DFT results

Crystal  Symmetry  Case  Method  Valence band maximum below the vacuum level [eV]
Ba2P7Cl(001) surface  P21/m, monoclinic  P-terminated, with P and Ba beneath, from the bulk band edges  r2SCAN+rVV10  4.64
layered lithium niobite(10-10) surface  -  terminated by Nb (out of NbO2), with 2 O (out of NbO2) and 2 Li beneath, from the bulk band edges  HSE06  3.76
KSbS2(001) surface  C2/c, monoclinic  S-terminated, with KSb beneath, from the bulk band edges  r2SCAN+rVV10  4.85
RhBO3(10-11) surface  R-3c, rhombohedral  terminated by a half-occupied layer of BO, with O beneath, from the bulk band edges  HSE06  7.17
double perovskite Sr2NiUO6(001) surface  -  terminated by a half-occupied layer of Sr2O2, with 2 O beneath, from the bulk band edges  HSE06  4.43
Na4SnO4 (sodium orthostannate)  P-1, triclinic  (011) slab, Na-terminated, with NaO beneath, from the bulk band edges  r²SCAN  4.82
GaRuSbO6(110) surface  P42nm, tetragonal  terminated by 3 O, with Ga2Ru2Sb2O6 beneath, from the bulk band edges  r²SCAN  6.53
SnB4S7(100) surface  Pmn21, orthorhombic  terminated by a half-occupied layer of SnS, with BS2 beneath, from the bulk band edges  HSE06  5.80
Sr4Sn3O10(102) surface  I4/mmm, tetragonal  SnO2-terminated, with SrO, SrO, SnO2 and SrO beneath, from the bulk band edges  r²SCAN  5.33
Al7S10(11-20) surface  R32, rhombohedral  S-terminated, with 2 S beneath, from the bulk band edges  r²SCAN  6.25
Gd2TiO5(210) surface  Pnma, orthorhombic  terminated by 3 O, with O beneath, from the bulk band edges  r²SCAN  6.41
Sc3SbO7(011) surface  C2221, orthorhombic  terminated by 3 O, with O beneath, from the bulk band edges  r²SCAN  7.16
LiCaUF8  I-4  (110) surface, ending in F over Ca, from the bulk band edges  HSE06  8.93
cubic CsGeBr3  Pm-3m  (111) surface, ending in half a plane of Ge over CsBr3, from the bulk band edges  HSE06  4.16
Ag3Hg2In3Te8(001) surface  P-4, tetragonal  terminated by a half-occupied layer of Hg, with 2 Te beneath, from the bulk band edges  r2SCAN+rVV10  4.90
C6H6CdN10O2S(102) surface  P-1, triclinic  N-terminated, with C2H2N beneath, from the bulk band edges  r2SCAN+rVV10  6.43
mcbirneyite (copper(II) orthovanadate)  -  (010) slab, terminated by O (out of VO2), with VO (out of VO2) and CuO beneath, from the bulk band edges  r²SCAN  8.10
SrZnTeO5  C2/c  (001) surface, ending in half a plane of SrZnO over 2 O, from the bulk band edges  r²SCAN  5.95
double perovskite La2MgGeO6(10-11) surface  -  terminated by a half-occupied layer of Mg, with O beneath, from the bulk band edges  HSE06  4.81
alpha-yttrium sulfide fluoride(001) surface  P4/nmm, tetragonal  S-terminated, with Y beneath, from the bulk band edges  r²SCAN  6.90
Bi2PdO4(111) surface  P4/ncc, tetragonal  terminated by a half-occupied layer of Bi, with O, O, BiPdO, O, a half-occupied layer of Bi and O beneath, from the bulk band edges  r²SCAN  3.63
Ca2YW2O8(AsO4)  I41/a, tetragonal  (116) slab, O-terminated, with O, O and O beneath, from the bulk band edges  r²SCAN  7.79
Sr8N4S  F-43m  (311) surface, ending in half a plane of Sr over Sr and Sr, from the bulk band edges  r2SCAN+rVV10  2.36
C10H18Cu2N4O10  P-1  (010) surface, ending in half a plane of H over half a plane of H and O, from the bulk band edges  HSE06  6.54